Computed values

Compound & Space group & System & Theory & Remark & Result \\
\hline
simple cubic Bi & Pm-3m & - & DFT (PBE) & - & density of states within about 0.2 eV of the Fermi level 0.592 states/eV per atom \\
HfZrSe$_{4}$ & - & two-dimensional crystal, uniaxial ε = +3% along the shortest lattice translation & DFT-LDA & - & transverse strain in the plane -0.607 % \\
Ca2Fe2OS2F2 & I4/mmm & - & PET-OMat-S (machine-learned potential) & - & volume 15.7 Å³/atom \\
ZnSiSe$_{3}$ & Cm & at 1.5 gigapascals & HSE06@PBE & doubtful: the step to a band edge, which was taken from another method's bands, may not hold here & calculated band gap 1.14 eV \\
MgZn2O3 & P3m1 & - & PBE+D3(BJ) & - & volume 12.0 Å³/atom \\
SnMoSe$_{4}$ & P2/m & - & DFT-LDA & - & lowest optical phonon at the zone centre (negative if imaginary) 18.40 cm⁻¹ \\
NiPdSn8 & C222 & - & DFT (PBEsol) & - & energy of formation -0.23 eV/atom \\
GeSi3O8 & P321 & P321 order with 50% unlike pairs & DFT (PBEsol) & - & energy relative to the P3 order 0.035 meV/atom \\